## AuCuSn$_{2}$ (P-3m1)
PBE results
lowest optical phonon at the zone centre (negative if imaginary): 75.91 cm⁻¹